DFT results

LDA predicts that the (100) surface plane of MoCr₃Rh₄ [I4/mmm] (3.7 Å film) (remark: not the ground state) has a WF of 4.70 eV. r2SCAN+rVV10 gives the (100) surface plane of ordered Mn₂Ga₀.₅Al₂.₅ [C2/m] (11.8 Å film) a WF of 4.63 eV. r2SCAN+SOC predicts that the (100) surface of RuIr5 [Cmmm] (5.7 Å film) has a WF of 5.31 eV. PBEsol gives the (100) surface plane of Ti₆CoCu [I4/mmm] (6.3 Å film) a WF of 4.09 eV. PBEsol predicts that Cl at the S position (site 1 of 3) in a sheet of ordered ZrS₁.₅Se₀.₅ (1 in 18) (remark: doubtful) has a WF of 5.15 eV. r²SCAN gives the (112̄0) surface plane of MgAlB₄ [P6/mmm] (6.1 Å film) a WF of 4.66 eV. HSE12s predicts that a (010)-oriented film of MgCoGa₂ (about 7 Å thick (on the ordered crystal's own axes), with Sn for the outermost Ga) (remark: doubtful: this k-mesh is coarse for a metal) has a WF of 4.58 eV. PBEsol predicts that the (110) surface plane of PtAgCu₂ [P4/mmm] (7.9 Å film) has a WF of 4.93 eV.